r²SCAN+rVV10 gives La-doped ferroelectric orthorhombic ZrO2 (Pca2_1, 12.5% of cation sites) with charge-compensating vacancies on 3.12% of the O sites and the dopants successively filling adjacent cation planes perpendicular to the a axis (stress-free, Zr28La4O62 cell, single domain, axis 1 the long one and 3 along the polarization as counted from fluorite) (remark: not checked against measurements; a more distorted form of the stress-free polar phase is lower) a stress-form piezoelectric constant (e33) of -0.86 C m⁻², a stress-form piezoelectric constant (e31) of -0.28 C m⁻², a stress-form piezoelectric constant (e32) of -2.05 C m⁻², a stress-form piezoelectric constant (e15) of -0.03 C m⁻² and a stress-form piezoelectric constant (e24) of 0.45 C m⁻².
PBEsol ΔSCF on r²SCAN geometries predicts that an O atom (bonded to 2 Hf at 2.09 to 2.31 Å, 1 Ti at 2.19 Å and 1 La at 2.34 Å; bonded to the added La; 2.1 Å into the amorphous HfO2 from the electrode's outer plane) at La on Hf's site (2.9 Å into the amorphous HfO2 from the electrode's outer plane) in a stack of amorphous HfO2 and amorphous SiO2 between TiN(001) electrodes with 1.7 more O per nm² (remark: atoms' shifts narrowly missed their lab check; one small model of the interface; includes a wider rearrangement of the stack) has an O 1s CLS vs. the same atom with the defect absent of -0.42 eV, an O 1s core-level shift in the initial-state approximation, with respect to the same atom in the absence of the defect of -0.40 eV and a final-state (screening) contribution to the O 1s binding energy shift relative to the same atom in the defect-free structure of -0.02 eV.
RPBE gives the Mo adatom on the bcc Mo(321) surface (in a larger cell of 144 sites, ideal cut) (remark: the same calculation in r2SCAN missed its lab check) a migration barrier parallel to [-111] of 0.67 eV and a migration barrier perpendicular to [-111] of 1.56 eV.
ωB97M-V//ωB97X-D3(BJ) gives the gas-phase reaction Si(CH3)3(N(CH3)2) + Si(OH)(OSiH3)3 → Si(OH)(CH3)3 + Si(OSiH3)3(N(CH3)2) (second reactant: a molecular model of a lone silanol; surface modeled: silica) (remark: not checked against measurements; part of the path wasn't followed, so the barrier may be higher) an enthalpy of activation at 298 K (singlet pathway, from separated reactants) of 61.6 kJ mol⁻¹.
ωB97M-V//ωB97X-D3(BJ) predicts that gaseous CF3CF=CH2 (name: 2,3,3,3-tetrafluoropropene) has a cation relaxation energy (E_relaxed − E_neutral geometry) of -0.43 eV.
transition-state theory on rev-vdW-DF2//r²SCAN+rVV10 predicts that the reaction H* + H* → H2(g) (recombinative desorption) at an adatom and the nearest rest atom (N-H and In-H) on InN(0001)-(2×2):H with N adatoms (1.30 nm² cell) (remark: r2SCAN+rVV10 missed its lab check on barriers) has a decadic logarithm of the kinetic constant for passing over the barrier, k in s⁻¹, at 400 °C of -4.6, a decadic logarithm of the kinetic constant for passing over the barrier, k in s⁻¹, at 550 °C of -1.3 and a decadic logarithm of the kinetic constant for passing over the barrier, k in s⁻¹, at 700 °C of 1.0.
RPBE-D3//r²SCAN+rVV10 predicts that XeF2 on the 2×1 reconstructed Si(100) surface terminated by one Cl per dimer atom (coverage 0.85 per nm², intact) (remark: not checked against measurements; at best metastable, as a reacted form is lower in r2SCAN+rVV10) has an electronic adsorption energy ΔE_ads, exothermic negative of 0.00 eV.
r²SCAN+rVV10 gives the reconstructed clean β-Si3N4(0001) surface after replacement of 1.3 N atoms per nm² with 3 F each (1.50 nm² cell) (remark: a rebuilt layer, which a real surface needn't reach; from a provisional projection) an ICOHP(F-Si), mean for added F bonded to 1 Si of -9.00 eV and a mean ICOBI per F–Si bond, added F with 1 Si neighbours of 0.68.
PBEsol on r²SCAN geometries predicts that interstitial Ag in TaSi2 [P6222] (remark: not checked against measurements) has a solution energy of Ag relative to bulk Ag of 5.40 eV.
r²SCAN+rVV10 on rescaled PBEsol geometries predicts that the step along [001] on the (110) surface of Cu [Fm-3m] (unreconstructed, one layer high, from the vicinal (430) surface with terraces 8.8 Å wide) (remark: rough, as it depends on the slab's thickness; such dipoles came out smaller than the few measured ones) has an electric dipole moment of one repeat length of step (positive for work function change ΔΦ < 0) of 0.024 D.
optB88-vdW//r²SCAN+rVV10 gives the reaction [C5H14NSi]* + RuCpEt(CO)2 → Et* + [C5H14NSi]Ru(C5H5)(CO)2* (RuCpEt(CO)2 = dicarbonyl(cyclopentadienyl)(ethyl)ruthenium) at a full inhibitor layer of (dimethylamino)trimethylsilane (bound by SiMe3(NMe2) → SiC5H14N* + ½ H2; 1.9 per nm²) on pristine Ru(0001) (1.57 nm² cell) (remark: not checked against measurements; from a constrained structure, not a true saddle) an E_TS relative to the separated reactants of 2.51 eV and an activation barrier from the adsorbed state of 3.17 eV.
DD-r²SCAN gives W_{Hf} in monoclinic hafnium zirconate [Pc] (net spin 2 μB at charge 0 and 3 μB at charge -1) (remark: from an extrapolated curve; such barriers missed their lab check, and real ones can be far lower) a classical e⁻ capture barrier (CCD curve crossing, q_initial = 0) of 0.00 eV and a Marcus barrier for electron capture in charge state 0 of 0.00 eV.
HSE06 on r²SCAN geometries gives an O atom (bonded to 3 In and 1 Zn; 2.51 Å from the defect) at interstitial H (charge -1; as a hydroxyl; nearest metals In at 2.6 Å, In at 2.6 Å, Zn at 2.7 Å, In at 2.7 Å and In at 2.9 Å) in amorphous In-Zn mixed oxide with a molar In-to-Zn ratio of 1:1 (remark: such values missed their lab check; a learned potential made the glass; it may ionize in a larger cell; metals trap two of the electrons, and in HSE06 such forms are almost never as stable as charge +1) a ¹⁷O C_Q of 2.72 MHz.
detailed balance with unit sticking on optB88-vdW//rev-vdW-DF2 gives Ni(Me-amd)2 adsorbed on Ni(111) (Me-amd: N,N'-dimethylacetamidinate) (remark: the same calculation in rev-vdW-DF2 missed its lab check on binding energies) a log10(k_d/s⁻¹) for desorption at 200 °C of -11.2, a log10(k_d/s⁻¹) for desorption at 300 °C of -5.0 and a log10(k_d/s⁻¹) for desorption at 400 °C of -0.7.
PBEsol ΔSCF on HSE06 geometries gives a C atom (bonded to 1 H at 1.09 Å and 3 C at 1.63 to 1.65 Å; 1.5 Å from the defect's centre; 0.9 Å into the 4H-SiC from the interface at the Si face (0001) of 4H-SiC) at a regular C-C bond with added H (charge +1; 0.2 Å into the 4H-SiC from the interface at the Si face (0001) of 4H-SiC) in a stack of 4H-SiC/SiO2 heterostructure formed on the polar faces (model no. 4) (remark: atoms' shifts narrowly missed their lab check; one small model of the interface; the passivant doesn't stay bonded at the defect) a C 1s CLS vs. the same atom with the defect absent of 0.49 eV, a C 1s core-level shift in the initial-state approximation, with respect to the same atom in the absence of the defect of 0.51 eV and a final-state (screening) contribution to the C 1s binding energy shift relative to the same atom in the defect-free structure of -0.02 eV.
HSE06 on r²SCAN geometries gives an In atom (bonded to 6 O at 2.12 to 2.35 Å) in a-InGaZnO4 obtained at a quenching rate of 270 K ps⁻¹ (defect-free, quenched sample 3) (remark: such values missed their lab check, which had only other elements; a learned potential made the glass; the sign means little, as η is near 1) a quadrupole coupling constant C_Q of ¹¹⁵In of 165 MHz.
r²SCAN+rVV10 gives the reaction N-AlEt2* + H → N-AlEt* + C2H6 (ligand's removal by a hydrogen atom; following N-H* + AlEt3 → N-AlEt2* + C2H6; the grafted Al is bonded to one N and one NH2 of the surface) on AlN (10-10) surface, NH2:Al = 1:1 and H:N = 1:1 in the top layer, NH2 on Al and H on N (0.93 nm² cell) a d(H–C) at the TS (bond formed) of 1.49 angstrom, a R(Al-C) in the transition-state geometry, bond broken of 2.20 angstrom and a lower bound on the magnitude of the imaginary frequency at the transition state of 1010 cm-1.
r²SCAN+rVV10 predicts that an unsupported (0001) slab of corundum-type α-Al2O3 (space group R-3c) containing 8 cation layers (indexed on a 4.8 × 4.8 × 13.0 Å cell, with 2 HF taken up on each face per 20 Å² cell) (remark: not checked against measurements; sensitive to the arrangement of H) has an interlayer separation Δz between cation planes 1 and 2 (plane 1 on the higher-vacuum-level side) of 2.060 angstrom, an interlayer separation Δz between cation planes 2 and 3 (plane 1 on the higher-vacuum-level side) of 2.227 angstrom, an interlayer separation Δz between cation planes 3 and 4 (plane 1 on the higher-vacuum-level side) of 2.153 angstrom, an interlayer separation Δz between cation planes 4 and 5 (plane 1 on the higher-vacuum-level side) of 2.159 angstrom, an interlayer separation Δz between cation planes 5 and 6 (plane 1 on the higher-vacuum-level side) of 2.153 angstrom and an interlayer separation Δz between cation planes 6 and 7 (plane 1 on the higher-vacuum-level side) of 2.228 angstrom.
rev-vdW-DF2 gives solid Fe(thd)3 (molecular crystal, space group C2/c, 4 formula units per primitive cell, hypothetical packing copied from the Sc analogue, an ordered model of a disordered crystal) a density ρ of 1.110 g cm⁻³ and a lattice parameter along the unique axis of 17.131 angstrom.
a collision-limit estimate on ωB97M-V//PBE0-D3(BJ) predicts that the gas-phase reaction GaH3(OMe2) → GaH3 + Me2O (remark: not checked against measurements) has an upper bound on log10(k∞/s⁻¹) at 200 °C of 9.6, an upper bound on log10(k∞/s⁻¹) at 300 °C of 10.8 and an upper bound on log10(k∞/s⁻¹) at 400 °C of 11.6.
ωB97M-V//ωB97X-D3(BJ) predicts that gaseous AuCl2 (name: gold dichloride) has a weight of Cl-centered 3p orbitals in the relaxed anion's excess-electron orbital of 58 %, a weight of Au-centered 5d orbitals in the relaxed anion's excess-electron orbital of 42 % and an RMS radius of the excess-electron orbital in the relaxed anion of 2.1 angstrom.
r²SCAN predicts that a Zn atom (bonded to 4 O at 1.88 to 2.04 Å) in amorphous multicomponent oxide with In, Ga and Zn cations in a mole ratio of 1:1:4 (defect-free, quenched sample 4) (remark: such values missed their lab check; a learned potential made the glass) has a ⁶⁷Zn C_Q of 24.3 MHz and an EFG tensor asymmetry of 0.32.
ωB97M-V//ωB97X-D3(BJ) gives the gas-phase dissociation TiF2⁺ → TiF⁺ + F (remark: not checked against measurements) an energy change on dissociation at 0 K of 5.37 eV.
PBE0-D3(BJ)//ωB97X-D3(BJ) gives the gas-phase oxidative addition MoCp2 + CH4 → MoH(CH3)Cp2 (remark: the same calculation in ωB97M-V missed its lab check on activation energies) an enthalpy barrier at 298 K with respect to the free reactants on the triplet potential energy surface of 158.4 kJ mol⁻¹.